Calculated properties

AsCa₂O₆Sc (space group P2₁/c, no. 14) / DFT (r2SCAN) / mass density: 4.39 g/cc / formation energy with respect to competing phases: 35 meV per atom / cohesive energy: 5.69 eV/atom
RbHTeO3 (space group P1), wavelength: 1064 / crystal optics for second-harmonic generation (r2SCAN's bands, shifted to HSE06's gap) / walk-off angle along the optimal phase-matching direction at 1064 nm: 4.3 deg / optical anisotropy Δn (1064 nm): 0.137 / shortest phase-matching SHG output wavelength: 263 nm